Calculated properties

formula  space group  system  method  remark  result
amorphous InGaZnO_x (In/Ga/Zn molar ratio 1/3/2)  -  O atom (neighbours Zn at 1.92 Å (which has 4 O), Zn at 1.93 Å (4 O), In at 2.05 Å (6 O)), defect-free, quenched sample 6, 1 eV broadening, energy scale calibrated to ZnO's measured peak  r²SCAN with a full core hole  not checked against measurements; a learned potential made the glass  oxygen K-edge photoabsorption cross section at peak 1 of 4 0.98 Mb; O K-edge XAS peak cross-section (peak 2 of 4) 0.80 Mb; O K-edge XANES intensity at the top of peak 3 of 4 (as a cross section) 0.70 Mb; O K-edge XAS peak cross-section (peak 4 of 4) 0.60 Mb
wurtzite gallium(III) nitride  P63mc, no. 186  Sr incorporated on the Ga sublattice, charge -1, atom: N with 3 Ga at 1.88 Å and 1 Sr at 2.33 Å, 2.3 Å from the defect  HSE06 ΔSCF on r²SCAN geometries  such values missed their lab check  N 1s core-level shift relative to the perfect crystal -1.46 eV
bixbyite indium sesquioxide  Ia-3, no. 206  complex of Mo incorporated on the In sublattice and Si incorporated on the In sublattice, charge +2, spin 1, on the In site with 6 O at a mean 2.19 Å and the In site with 6 O at a mean 2.19 Å, about C1 symmetry, nucleus: O with 1 Mo at 1.92 Å and 2 In at 2.14 to 2.17 Å, 1.92 Å from the atom with the most spin  DD-PBE0 on HSE06 geometries  -  ¹⁷O A_iso -0.01 MHz; axial component of the ¹⁷O hyperfine tensor, (A∥ − A_iso)/2 -4.99 MHz; ¹⁷O C_Q 4.82 MHz; net spin within the atom's Voronoi cell 0.064 electrons
α-quartz SiO2  P3221  C on O's site next to interstitial Li, in its lowest form at each charge  HSE06  not checked against measurements  defect relaxation volume in charge state -1 at E_F = E_VBM 11.5 Å3; relaxation volume in charge state -1 with the Fermi level at the conduction band minimum -5.3 Å3; biaxial strain coefficient of the formation energy ((001) plane, tensile strain positive) in charge state -1, Fermi energy at the valence-band maximum -44 meV/%; lowest slope of formation energy vs. tensile strain among defect orientations, uniaxial stress along [100], charge -1, Fermi level at the valence band maximum -45 meV/%; maximum strain derivative of the defect formation energy over orientations, uniaxial tension along [100], charge state -1, Fermi level at the VBM 2 meV/%
interstitial O atom in the vicinity of the a-La2O3/a-SiO2 interface  -  1.8 Å into the amorphous La2O3 from interface 1, bonded to 4 La at charge +2, bonded to 4 La at charge -2, Fermi level at the VBM of amorphous La2O3, against O2 molecules  HISS  one site in one model; includes a wider rearrangement of the stack; the defect moves or rebonds away from this site; not converged with the cell's size; not checked against measurements  formation energy of the -1 charge state 2.47 eV; formation energy of the -2 charge state 4.02 eV
m-hafnium dioxide  -  complex of Sn incorporated on the Hf sublattice and interstitial Li, charge 0, spin 1/2, about C1 symmetry, nucleus: Hf with 7 O at 2.03 to 2.27 Å, 3.94 Å from the atom with the most spin  HSE06  this charge is never the stable one; the isotropic part lacks core polarization  A_iso(¹⁷⁷Hf) 10.4 MHz; ¹⁷⁷Hf dipolar HFC A_dip (A∥ = A_iso + 2A_dip) 0.80 MHz
zinc-blende SiGe  F-43m  Mn on Si's site, an ordered alloy, charge +1, spin 1, about Td symmetry, nucleus: Mn with 4 Ge at 2.51 Å, part of the defect and with the most spin  DD-PBE0 on HSE06 geometries  transition-metal guests' couplings missed their lab check; may be spin-contaminated; the orbital term is left out, and may be large  A_iso(⁵⁵Mn) -54.4 MHz; ⁵⁵Mn anisotropic hyperfine coupling b (A∥ = a + 2b) 0.00 MHz
ferroelectric LN  R3c, no. 161  interstitial Ag  r²SCAN with HSE06 band edges  a lower state may be missing; a charge may not be stable; the guest may have taken a host atom's site; such peaks were too low in GaN  luminescence peak if a centre of charge +2 captures an electron radiatively 2.02 eV
2H-aluminium nitride  -  complex of Ge incorporated on the Al sublattice and Zn incorporated on the Al sublattice, charge +1, spin 1/2, about C1 symmetry, nucleus: N with 3 Al at 1.90 Å and 1 Zn at 2.22 Å, with the most spin  HSE06  -  ¹⁴N isotropic hyperfine coupling constant 17.7 MHz; ¹⁴N anisotropic hyperfine constant b (A∥ = a + 2b) 29.3 MHz; ¹⁴N quadrupole coupling constant e²qQ/h 5.35 MHz; quadrupolar asymmetry parameter η_Q 0.01; net spin within the atom's Voronoi cell 0.612 electrons; N_s↑ − N_s↓ in the atom's PAW sphere 0.014 electrons
amorphous InGaZnO4 surface bearing 6.9 OH groups per nm²  -  reaction O-H* + O-Ta(NtBu)(NEt2)2* → (O)2Ta(NtBu)(NEt2)* + HNEt2 (later ligand exchange; following O-H* + Ta(NtBu)(NEt2)3 → O-Ta(NtBu)(NEt2)2* + HNEt2; the grafted Ta is bonded to two O of the surface), 1.16 nm² cell  r²SCAN+rVV10  not checked against measurements; one patch of a glass that a learned potential made  energy change of reaction, final state = separated products 1.32 eV; E_rxn, adsorbed final state, no desorption 0.80 eV; product desorption energy 0.52 eV
aqueous-phase reaction [Pd(C2H8N2)(H2O)2]²⁺ + C2H8N2 → [Pd(C2H8N2)2]²⁺ + 2 H2O  -  ligand, in any protonation state: ethylenediamine  r²SCAN-D4/SMD//B3LYP-D4 with no outer waters  the same calculation in ωB97M-V/SMD missed its lab check; the method's mean absolute error on like measurements is 10.1 log units  log K for binding at 25 °C 25.7
gas-phase dissociative electron attachment e⁻ + AsH(OiPr)2 → AsH(OiPr)⁻ + OiPr  -  -  PBE0-D3(BJ)//ωB97X-D3(BJ)  not checked against measurements  thermodynamic threshold energy at 0 K 2.02 eV
reaction Al(EtCp)(CH3)2* → Al(EtCp)(CH3)* + CH3* on Al/Ru-terminated RuAl(110)  -  -  harmonic transition-state theory on rev-vdW-DF2  this method missed its lab check on barriers  common logarithm of the reaction probability per molecule striking the surface from the gas at 300 °C 0.0
pre-reaction complex of the gas-phase abstraction Sc(N(CH3)2)3 + NH2 → Sc(CH3NCH2)(N(CH3)2)2 + NH3  -  doublet  ωB97X-D3(BJ)  -  entropy with respect to the infinitely separated reactants (298 K, 1 bar) -129.8 J/(mol K); Sc–N bond length (additional bond between the reactants) 2.03 Å; MBO(Sc–N) for the additional bond between reactants 1 and 2 0.94; Σq_Hirshfeld (atoms of reactant 1) 0.29 e; fragment spin population of reactant 1 0.99
amorphous In-Zn-O with In:Zn = 1:1  -  In atom (bonded to 6 O; 2.92 Å from the defect) at interstitial H (charge -1; as H on metal; nearest metals Zn at 1.6 Å, Zn at 1.6 Å, In at 2.9 Å, In at 2.9 Å and In at 3.2 Å)  HSE06 on r²SCAN geometries  such values missed their lab check, which had only other elements; a learned potential made the glass; usually not the lowest form at this charge; includes a lasting rearrangement of the glass  C_Q (e²qQ/h) of ¹¹⁵In 151 MHz
4H-SiC  P63mc  P on Si's site next to Ti on Si's site, 4H polytype, charge 0, spin 1/2, on the quasi-cubic site of Si and the quasi-cubic site of Si, about C1 symmetry, nucleus: Si with 4 C at 1.84 to 1.90 Å, 3.19 Å from the atom with the most spin  PBEsol on HSE06 geometries  the isotropic part lacks core polarization  A_iso(²⁹Si) -30.4 MHz; axial component b of the ²⁹Si hyperfine tensor (A∥ = a + 2b) -1.23 MHz
amorphous In-Ga-O with In:Ga = 1:2  -  Ga atom (with a share of the trapped electrons; neighbours O at 1.88, 1.88 and 1.93 Å; nearest metal Ga at 2.78 Å; 1.5 Å from the defect) at an O vacancy (charge 0; the missing O was bonded to 2 In and 2 Ga; nearest metals Ga at 1.5 Å, In at 1.8 Å, In at 2.2 Å, Ga at 2.5 Å and Ga at 3.7 Å)  HSE06 ΔSCF on r²SCAN geometries  not checked against measurements; a learned potential made the glass  ΔE_B(Ga 2p) with respect to the pristine-film Ga average -0.14 eV
gas-phase dissociative ionization e⁻ + PtHMe(cod) → PtH(cod)⁺ + CH3 + 2 e⁻  -  cod: 1,5-cyclooctadiene  B2GP-PLYP-D3(BJ)//ωB97X-D3(BJ)  not checked against measurements  thermodynamic threshold energy at 0 K 9.15 eV
CuAu-I ordered InGaAs2  P-4m2  Pd on Ga's site, net spin 1 μB at charge 0 and 0 μB at charge -1  HISS  such values missed their lab check  vertical emission energy for radiative capture of an electron by the defect in charge state 0 0.37 eV; vertical photoionisation energy for electron release from charge state -1 0.69 eV; vertical PL energy, valence band hole captured by the defect at q = -1 0.25 eV; vertical optical ionization energy, hole to the valence band, initial charge state 0 0.58 eV
hydroxylated α-Al2O3(0001) with 5.1 μ1-OH and 5.1 μ-OH per nm²  -  etch step *Al + *OH + HBr(g) → *Al-Br + H2O(g) (HBr turning OH into H2O), 1.37 nm² cell  rev-vdW-DF2//r²SCAN+rVV10  not checked against measurements  ΔE_r for the most favorable site identified (isolated reactants → isolated products) -0.33 eV
vacuum-separated Hf0.5Zr0.5O2 (112) slab containing 8 cation planes and constructed from the tetragonal structure (space group P42/nmc)  -  indexed on a 3.6 × 3.6 × 5.2 Å cell, Hf and Zr in alternate planes, with 1 NH3 taken up on each face per 37 Å² cell  LDA on r²SCAN+rVV10 geometries  not checked against measurements; it may have no barrier to the lower form; rough, as the bare film leaves this phase; only metastable  ΔE_ads per NH3 vs. the bare slab (exothermic if negative) -1.297 eV
hexagonal germanium oxide  -  Al diffusing interstitially, path: the lowest for long-range travel along one line, charge +3  PBEsol  a rival form or path lies close; not checked against measurements  migration volume ΔV_m = ∂E_m/∂P -2.2 Å3; strain derivative of the migration barrier for biaxial strain in the (001) plane (tensile positive) -1 meV/%; minimum strain derivative of the migration barrier over orientations, uniaxial stress along [100] (tensile strain positive) -13 meV/%; maximum strain derivative of the migration barrier over orientations, uniaxial stress along [100] (tensile strain positive) 13 meV/%
Sc(N(CH3)2)3 + Si2H6 → Sc(N(CH3)2)2(SiH3) + SiH3N(CH3)2 (silylation, gas phase)  -  -  r²SCAN-D4//ωB97X-D3(BJ)  not checked against measurements  H(TS) − ΣH(isolated starting reactants) at 298 K for step 1 of 2 on the singlet path -27.8 kJ mol⁻¹
bare β-Si3N4(0001)  -  surface N atom (bonded to 2 Si, and to W of the adsorbate; 0.3 Å below the adsorbate-free surface's top heavy atom; one of 2 alike) beside the adsorbed product of the step WF5* → WF4* + F* (earlier: WF6 dissociates at its bond to F), coverage 0.67 per nm²  PBEsol ΔSCF on r²SCAN+rVV10 geometries  its lab check passed, but had no case like this; the surface is metastable, as it has a lower form; the product may have lower forms; less sure, as electrons probably drifted into a level that the hole pulls down  N 1s BE (vs. E_vac of the adsorbate-free surface, one-point calibration to experiment) 403.40 eV; XPS chemical shift of N 1s from the substrate component 0.58 eV
F-doped 2H-WS2 (P63/mmc) with 2.08% of S sites substituted (7.7×10²⁰ cm⁻³)  -  bulk layered crystal, periodic array of neutral dopants, at the undoped r2SCAN+rVV10 lattice, site symmetry m, no spin-orbit coupling  TASK on r²SCAN+rVV10 geometries  not checked against measurements; another form is close in energy, and other methods may prefer it  total spin moment per impurity 1 μ_B; magnetic moment of the fluorine atom 0.04 μ_B; contribution of F's neighbours to the magnetic moment 0.81 μ_B
clean Ir(111) single-crystal surface  -  ordered monolayer of the alcohol C18H38O (R-OH → RO* + ½ H2, R = octadecyl), 4.49 molecules per nm², 2 per cell  rev-vdW-DF2  not checked against measurements; a thicker slab probably binds a little more strongly  reaction energy per molecule relative to the uncoated surface and gas-phase molecules (negative = favorable) -1.48 eV; SAM formation energy per area vs the unfunctionalized surface and gas-phase precursor (favorable when negative) -6.6 eV/nm²
dissociative electron attachment channel of gaseous Mo(allyl)(CO)2 that releases the allyl anion and leaves neutral Mo(CO)2  -  -  CCSD(T)//ωB97X-D3(BJ)  not checked against measurements; some of this molecule's thresholds have a large triples correction; a ground state's spin is unsure  thermodynamic threshold energy at 0 K 2.61 eV
single In atom adsorbed at the B step edge (triangular microfacet) of Hf(0001)  -  -  transition-state theory on RPBE with PBEsol's prefactor  the same calculation in r2SCAN+rVV10 missed its lab check on barriers  on-terrace surface-diffusion hopping rate per path at 25 °C 2e+09 s⁻¹; on-terrace surface-diffusion hopping rate per path at 100 °C 8.2e+09 s⁻¹; on-terrace surface-diffusion hopping rate per path at 250 °C 4.2e+10 s⁻¹; on-terrace surface-diffusion hopping rate per path at 400 °C 1e+11 s⁻¹
Na at the Σ5 (310)[001] symmetric tilt grain boundary in bcc Mo  -  one solute atom per 0.78 nm²  PBEsol  the same calculation in r2SCAN missed its lab check  energy change on moving the solute from a substitutional site in bulk Mo to the most stable segregation site -0.58 eV
near-interface C_O in an a-Al2O3/a-In3GaZn2O8 stack  -  0.3 Å into the amorphous Al2O3 from interface 1  HISS  one site in one model; shallow levels aren't counted; includes a wider rearrangement of the stack  stable charge state q for any E_F in the a-In3GaZn2O8 gap 6 e
amorphous In-Ga oxide (In:Ga = 1:1)  -  In atom (bonded to 5 O; 3.56 Å from the defect) at interstitial H (charge +1; as a hydroxyl; nearest metals In at 2.6 Å, In at 2.6 Å, In at 3.0 Å, In at 3.4 Å and In at 3.4 Å)  r2SCAN  such values missed their lab check, which had only other elements; a learned potential made the glass  C_Q (e²qQ/h) of ¹¹⁵In 190 MHz; η_Q 0.80
Ga2O3 in the amorphous phase  -  Ga atom (bonded to 4 O; 3.01 Å from the defect) at interstitial H (charge +1; as a hydroxyl; nearest metals Ga at 2.4 Å, Ga at 2.5 Å, Ga at 3.0 Å, Ga at 3.1 Å and Ga at 3.2 Å)  r2SCAN  such values missed their lab check; a learned potential made the glass  NQCC C_Q for Ga-71 -16.7 MHz; η_Q 0.43